Simulation summary

## hydrogen-terminated Si(001)-2×1 surface, reaction H* + H* → H2(g) (recombinative desorption) at neighbouring atoms of two dimers in one row (Si-H and Ge-H), 2.36 nm² cell
RPBE//r2SCAN+rVV10 results
remark: not checked against measurements
reaction energy (to the separated products): 1.74 eV
reaction energy (to the adsorbed products, before desorption): 1.76 eV
desorption energy of the gaseous product: -0.02 eV

## dissociation step *CHCHCH → *C2H2 + *CH on the (100) facet of TiN terminated by both N and Ti
r2SCAN+rVV10//rev-vdW-DF2 results
remark: not checked against measurements
reaction energy (each species adsorbed separately): 1.64 eV

## surface dissociation step SiFI3* + * → SiI3* + F* on Co/Si-terminated CoSi(100)
r2SCAN+rVV10//rev-vdW-DF2 results
remark: not checked against measurements; the slab's lower magnetic state isn't used
reaction energy (each species adsorbed separately): 0.21 eV

## H-terminated Si(100)-(2×1), one H per surface dimer atom, reaction Si-H* + SnCl4 → Si-Cl* + SnHCl3, 1.18 nm² cell
HSE06-D3(BJ)//r2SCAN+rVV10 with a CCSD(T) cluster correction results
remark: not checked against measurements
reaction energy (from the separated reactants to the adsorbed products): -0.60 eV
reaction energy (from the separated reactants to the separated products): -0.21 eV
desorption energy of the gaseous product: 0.39 eV

## elementary step SiH3OH* + * → SiH2OH* + H* on Mo(110)
optB88-vdW//rev-vdW-DF2 results
remark: not checked against measurements
reaction energy (each species adsorbed separately): -0.35 eV

## clean Ru(0001), reaction Ru(tmm)(CO)3 → C7H5O3Ru* + H* (by C-H scission; Ru(tmm)(CO)3 = tricarbonyl(trimethylenemethane)ruthenium) at a full inhibitor layer of butylphosphonic acid (bound by BuPO3H2 → PC4H10O3* + ½ H2; 5.7 per nm²), less one molecule per cell,, 1.57 nm² cell
optB88-vdW//r2SCAN+rVV10 results
remark: not checked against measurements; the reference layer relaxed to a lower form
reaction energy (from the separated reactants to the adsorbed products): 1.00 eV

## NH2/NH-terminated β-Si3N4(0001) (6.0 NH2/nm², 6.0 NH/nm²), etch step (*N)2GeF2 + H2O(g) → (*N)GeF2(OH) + *NH (H2O breaking the Ge-N back bond; once the site has reacted with 1 HF; Ge in place of the reacting Si atom; the site also has a dative bond to *NH2), 1.50 nm² cell
HSE06-D3(BJ)//r2SCAN+rVV10 results
remark: not checked against measurements; other bonds change too
reaction energy (from the separated reactants to the product, at the best site found): -0.48 eV

## clean W(110), reaction Ta(NMe2)5 → Ta(NMe2)4* + NMe2* (Ta(NMe2)5 = pentakis(dimethylamido)tantalum) at a full inhibitor layer of butanethiol (bound by BuSH → C4H9* + S* + ½ H2; 2.7 per nm²), less one molecule per cell,, 1.48 nm² cell
optB88-vdW//r2SCAN+rVV10 results
remark: not checked against measurements; a product has no bond to the surface, and might desorb; the inhibitors move aside, over an unknown barrier
reaction energy (from the separated reactants to the adsorbed products): -1.00 eV

## clean Cu(111), reaction RuO4 → RuO3* + O* at a full inhibitor layer of 1,2,4-triazole (bound by triazole → C2H2N3* + ½ H2; 5.4 per nm²), less one molecule per cell,, 1.48 nm² cell
optB88-vdW//r2SCAN+rVV10 results
remark: not checked against measurements; the inhibitors move aside, over an unknown barrier
reaction energy (from the separated reactants to the adsorbed products): -1.64 eV

## reaction Ni(acac)* → Ni(CH3C(O)CHC(CH2)O)* + H* on Ni/Si-terminated NiSi(010) (axes b < a < c), acac: acetylacetonate
RPBE//rev-vdW-DF2 results
remark: this method puts whole depositions too far uphill
reaction energy (each species adsorbed separately): -0.44 eV

## reaction N2* → 2 N* on Si-terminated HfSi(210) (axes b < c < a)
RPBE//rev-vdW-DF2 results
remark: not checked against measurements
reaction energy (each species adsorbed separately): -1.38 eV

## amorphous Al2O3 with 7.2 OH/nm², reaction O-H* + Zr(NMe2)4 → O-Zr(NMe2)3* + HNMe2 (Zr(NMe2)4 = tetrakis(dimethylamido)zirconium), 1.11 nm² cell
r2SCAN+rVV10 results
remark: not checked against measurements; one patch of a glass that a learned potential made; the slab has a lower form
reaction energy (from the separated reactants to the adsorbed products): -2.97 eV
reaction energy (from the separated reactants to the separated products): -2.60 eV
desorption energy of the gaseous product: 0.37 eV

## cyclopentadiene dehydrogenation (CpH* → (Cp)* + H*) on Ni(111)
rev-vdW-DF2 results
remark: not checked against measurements
reaction energy (each species adsorbed separately): -0.65 eV

## scission of surface-bound CHCHCCO into surface-bound CHCHC and CO on Ir(111)
optB88-vdW//rev-vdW-DF2 results
remark: not checked against measurements
reaction energy (each species adsorbed separately): -0.89 eV

## Ni(tmeda)Cl2* + AlCl2* → Ni(tmeda)Cl* + AlCl3* on the Al/Ni-terminated NiAl(110) surface, tmeda: tetramethylethylenediamine
RPBE//rev-vdW-DF2 results
remark: this method puts whole depositions too far uphill
reaction energy (each species adsorbed separately): -0.91 eV

## elementary step AlCl3* + * → AlCl2* + Cl* on Rh(211)
rev-vdW-DF2 results
remark: this method puts whole depositions too far uphill
reaction energy (each species adsorbed separately): -0.43 eV

## elementary step Ti(C2H5)Br3* + * → Ti(C2H4)Br3* + H* on Al3Ti(110) with Al termination
r2SCAN+rVV10//rev-vdW-DF2 results
remark: this method puts whole depositions too far uphill
reaction energy (each species adsorbed separately): 0.36 eV

## surface decomposition of SiHBr2* to SiBr2* + H* on the Si termination of TiSi2(111) in the C54 phase
RPBE//rev-vdW-DF2 results
remark: not checked against measurements
reaction energy (each species adsorbed separately): -0.06 eV

## CH3C(C)O* ⟶ CH3CC* + O* dissociation on the mixed Ru/Si-terminated (110) facet of RuSi (CsCl type)
optB88-vdW//rev-vdW-DF2 results
remark: not checked against measurements
reaction energy (each species adsorbed separately): 0.12 eV

## bare AlN(10-10) surface, reaction Hf(NMe2)4 → Hf(NMe2)3* + NMe2* (dissociative adsorption), 0.93 nm² cell
r2SCAN+rVV10 results
remark: not checked against measurements
reaction energy (from the separated reactants to the product): -5.32 eV
reaction energy (from the separated reactants to the product, at the best site found): -5.69 eV

## reaction Cu(CH3CH(CH2)CH3)* + H* → Cu* + CH3CH(CH3)CH3* on Al-terminated θ-CuAl2(001)
optB88-vdW//rev-vdW-DF2 results
remark: this method puts whole depositions too far uphill; the surface itself rearranges
reaction energy (each species adsorbed separately): -0.40 eV

## CH3CO* + O* → CH2CO* + OH* step on the (0001) surface of Co
rev-vdW-DF2 results
remark: not checked against measurements
reaction energy (each species adsorbed separately): 0.44 eV

## elementary step SiH2CH2CHCH2* + * → CH2CHCH2* + SiH2* on Si-terminated NiSi2(111)
rev-vdW-DF2 results
remark: not checked against measurements
reaction energy (each species adsorbed separately): 0.27 eV

## *Al(CH3)2 + *RhCl(CO)2 → *Al(CH3)2Cl + *Rh(CO)2 on the mixed Al/Rh-terminated RhAl(110) surface
rev-vdW-DF2 results
remark: this method puts whole depositions too far uphill
reaction energy (each species adsorbed separately): -0.81 eV

## amorphous SiO2 with 4.1 OH per nm², reaction O-H* + Hf(NMe2)4 → O-Hf(NMe2)3* + HNMe2 (Hf(NMe2)4 = tetrakis(dimethylamido)hafnium) at a full inhibitor layer of 2,2,6,6-tetramethyl-3,5-heptanedione (enol) (bound by Hthd + OH* → C11H19O2* + H2O; 1.4 per nm²), 1.45 nm² cell
optB88-vdW//r2SCAN+rVV10 results
remark: not checked against measurements; one patch of a glass that a learned potential made; the reference layer relaxed to a lower form; the slab has a lower form
reaction energy (from the separated reactants to the adsorbed products): -0.85 eV
reaction energy (from the separated reactants to the separated products): -0.82 eV

## the reaction cyclo[CCHCHCHCH]* → cyclo[CCCHCHCH]* + H* on Ni-terminated δ-Ni2Si(100) (axes b < a < c)
rev-vdW-DF2 results
remark: not checked against measurements
reaction energy (each species adsorbed separately): 0.20 eV

## surface dissociation step Al(CH3)2Cl2* + * → Al(CH3)2Cl* + Cl* on Al/Co-terminated CoAl(110)
optB88-vdW//rev-vdW-DF2 results
remark: this method puts whole depositions too far uphill; a bond is so stretched that an adsorbate may be little more than its pieces; a pose with a barely broken bond is lower
reaction energy (each species adsorbed separately): 0.08 eV

## the reaction NH2* → NH* + H* on Mo/Si-terminated tetragonal MoSi2(110)
rev-vdW-DF2 results
remark: not checked against measurements
reaction energy (each species adsorbed separately): -0.24 eV

## the reaction cyclo[CCHCHCHCH]* → cyclo[CCCHCHCH]* + H* on Al-terminated Al3Ta(110)
RPBE//rev-vdW-DF2 results
remark: not checked against measurements
reaction energy (each species adsorbed separately): 0.86 eV

## GaN(11-20) surface without adsorbates, reaction Zn (adatom) + Ga (top layer) → Zn (top layer) + Ga (adatom) (an adatom's exchange into the top layer), 1.14 nm² cell
HSE06-D3(BJ)//r2SCAN+rVV10 results
remark: not checked against measurements
reaction energy: 0.31 eV
reaction energy (to the product, at the best site found): 0.34 eV

## *Al(C2H5)3 + *ScI3 → *Al(C2H5)3I + *ScI2 on the mixed Al/Sc-terminated Al3Sc(111) surface
rev-vdW-DF2 results
remark: this method puts whole depositions too far uphill
reaction energy (each species adsorbed separately): 1.07 eV

## (110) surface of RuAl with 4.0 terrace F per nm², etch step *AlF + *F → AlF2(g) (the Al is an adatom, and takes F from the terrace), 1.00 nm² cell
RPBE//r2SCAN+rVV10 results
remark: not checked against measurements; its electronic state is in doubt; r2SCAN+rVV10's magnetism here may be an artefact
reaction energy (to the adsorbed products, before desorption): -0.46 eV